With DFT (PBEsol), we obtain for InGaSTe (Pm) (-1% biaxial strain in the (001) plane) a strain energy E_s of 0.755 meV atom⁻¹ and an avg. in-plane stress (+ = tension) of -0.477 GPa.

Calculations on Cr3V2 (I4/mmm) ((110) plane strained biaxially by +1%, remaining dimensions unchanged) with DFT (r2SCAN) yield a mean density of states in a window of roughly ±0.2 eV centred on E_F of 0.667 states/eV per atom, a strain energy E_s of 3.980 meV atom⁻¹ and an avg. in-plane stress (+ = tension) of 5.121 GPa.

Calculations on MgO4Y2 (Fd-3m) with AM05 yield a mean electronic dielectric constant ε_∞ of 3.709, a zero-frequency electronic refractive index (directional average) of 1.926 and an optical anisotropy Δn (n_e − n_o) of 0.000.

With MACE-MPA-0 (machine-learned potential), we obtain for CMoRuV (P-3m1) a Voigt–Reuss–Hill shear modulus of 74.11 GPa, a Hill-averaged Young's modulus of 197.8 GPa, an elastic constant C11 of 318.9 GPa, an elastic constant C12 of 140.9 GPa, an elastic constant C13 of 143.0 GPa and an elastic constant C33 of 302.9 GPa.

With hybrid DFT (HSE06), we obtain for LaNi2P2 (I4/mmm) a mean density of states in a window of roughly ±0.4 eV centred on E_F of 0.279 states/eV per atom.

With LAK, we obtain for BaO3Pd (Pm-3m) a calculated VBM–CBM gap of 0.0 eV.

Calculations on AsAuLi2 (P63/mmc) with hybrid DFT (HSE06) yield a calculated VBM–CBM gap of 0.0 eV.

Calculations on NSc2 (P-3m1) (using the Sc2O cell parameters) with vdW-DF-cx yield a mean density of states in a window of roughly ±0.2 eV centred on E_F of 0.926 states/eV per atom and an average band velocity magnitude at E_F of 2.432 10⁵ m/s.

Calculations on ordered SrBr0.25Cl1.75 (Pm) with DFT (PBEsol) yield a formation energy per atom of -2.5 eV/atom.

Calculations on GeHfPd (F-43m) with AM05 yield an elastic constant C44 of 81.24 GPa, an isotropic Poisson ratio (VRH) of 0.322, a polycrystalline longitudinal sound velocity of 4.655 km/s, a transverse sound velocity v_t of the polycrystalline aggregate of 2.386 km/s and an elastic Debye temperature θ_D of 301.0 K.

With DFT (PBEsol), we obtain for Ta5W (P-3m1) (P = 8 GPa) a mean density of states in a window of roughly ±0.2 eV centred on E_F of 1.062 states/eV per atom.

Calculations on WCoRu (Imm2) with DFT (PBEsol) yield a mean density of states in a window of roughly ±0.2 eV centred on E_F of 1.312 states/eV per atom, an average band velocity magnitude at E_F of 2.777 10⁵ m/s, a spin polarisation in the vicinity of the Fermi level of -17.49 %, a Voigt–Reuss–Hill shear modulus of 113.1 GPa, a Hill-averaged Young's modulus of 299.6 GPa and a largest single-site spin moment (m_max) of 0.788 μ_B.